Q: What does r²SCAN+rVV10 give for UIrSi (Pnma)?
A: The bulk modulus K is 169 GPa.

Task: estimate the DFT (r2SCAN) result for Sc3CS2 (Immm).
Answer: bulk modulus K 118 GPa